Simulation summary

Q: What does r2SCAN give for a vacancy on the Ga sublattice (V_Ga) in gallium nitride (GaN) (net spin 3 μB at charge 0 and 2 μB at charge -1) (remark: the spin is unsure; the carrier changes its orbital on the way; such barriers missed their lab check, and real ones can be far lower)?
A: The non-radiative electron-capture barrier by Marcus theory, starting from charge state 0 is 0.70 eV, the height of the crossing point above the initial-state minimum in the configuration coordinate diagram, hole capture at q = -1 is 0.32 eV and the Marcus hole-capture barrier, q = -1 is 0.27 eV.